Simulation summary

the reaction of HCl with GeF<sub>3</sub>(NH<sub>2</sub>) in water to give NH<sub>3</sub> and GeF<sub>3</sub>Cl (undissociated solutes at 1 mol L⁻¹ in pure water, no explicit solvent molecules) was studied in ωB97M-V/SMD//B3LYP-D4 (remark: checked against only a few measurements), where its Gibbs free energy of reaction at 25 °C equals -12.4 kJ mol⁻¹ and its electronic energy of reaction equals -17.3 kJ mol⁻¹.
Within ωB97M-V/SMD//B3LYP-D4, the reaction of S(O)<sub>2</sub>(OH)(OOH) with GeH<sub>3</sub>(GeH<sub>3</sub>) in water to give H<sub>2</sub>SO<sub>4</sub> and GeH<sub>3</sub>(OGeH<sub>3</sub>) (undissociated solutes at 1 mol L⁻¹ in pure water, no explicit solvent molecules) (remark: checked against only a few measurements) is found to have a Gibbs free energy of reaction at 25 °C of -368.8 kJ mol⁻¹ and an electronic energy of reaction of -371.0 kJ mol⁻¹.
the aqueous reaction H2O + GeF(OH)(SiH3)2 → GeF(OH)2(SiH3) + SiH4 (undissociated molecules at 1 mol/L in pure water, no explicit solvent) was studied in LC-ωPBE-D3(BJ)/SMD//B3LYP-D4 (remark: checked against only a few measurements), where its Gibbs free energy of reaction at 25 °C equals -34.1 kJ mol⁻¹.
Within ωB97M-V/C-PCM//B3LYP-D4, the aqueous reaction H2O2 + [Si(OH)3(OB(OH)3)]⁻ → Si(OH)3(OOH) + [B(OH)4]⁻ (undissociated solutes at 1 mol L⁻¹ in pure water, no explicit solvent molecules) (remark: checked against only a few measurements; continuum solvation is poor at so high a charge) is found to have a Gibbs free energy of reaction at 25 °C of 42.5 kJ mol⁻¹.
Within r2SCAN-D4/SMD//B3LYP-D4, the transformation of Si(NH<sub>2</sub>)(NHSiH<sub>3</sub>)<sub>3</sub> plus H<sub>3</sub>PO<sub>4</sub> into NH<sub>3</sub> plus Si(NHSiH<sub>3</sub>)<sub>3</sub>(OP(O)(OH)<sub>2</sub>) under aqueous conditions (undissociated solutes at 1 mol L⁻¹ in pure water, no explicit solvent molecules) (remark: checked against only a few measurements) is found to have a Gibbs free energy of reaction at 25 °C of -50.5 kJ mol⁻¹.
Within r2SCAN-D4/SMD//B3LYP-D4, the Ti(OH)<sub>3</sub>(OTi(OH)<sub>3</sub>) → Ti(OH)<sub>3</sub>(OC(O)(CH<sub>3</sub>)) step in water (CH<sub>3</sub>COOH consumed, Ti(OH)<sub>4</sub> produced) (undissociated solutes at 1 mol L⁻¹ in pure water, no explicit solvent molecules) (remark: checked against only a few measurements) is found to have a Gibbs free energy of reaction at 25 °C of 23.4 kJ mol⁻¹.
Within ωB97M-V/SMD//B3LYP-D4, the reaction of HF with Si(OH)(GeH<sub>3</sub>)<sub>2</sub>(SiH<sub>3</sub>) in water to give SiF(OH)(GeH<sub>3</sub>)(SiH<sub>3</sub>) and GeH<sub>4</sub> (undissociated solutes at 1 mol L⁻¹ in pure water, no explicit solvent molecules) (remark: checked against only a few measurements; the continuum hydrates HF too weakly) is found to have a Gibbs free energy of reaction at 25 °C of -119.0 kJ mol⁻¹ and an electronic energy of reaction of -110.1 kJ mol⁻¹.
Within r2SCAN-D4/SMD//B3LYP-D4, the reaction of HCl with Zn(OH)(TeH)(H<sub>2</sub>O)<sub>2</sub> in water to give ZnCl(OH)(H<sub>2</sub>O)<sub>2</sub> and TeH<sub>2</sub> (undissociated solutes at 1 mol L⁻¹ in pure water, no explicit solvent molecules) (remark: checked against only a few measurements) is found to have a Gibbs free energy of reaction at 25 °C of -35.0 kJ mol⁻¹.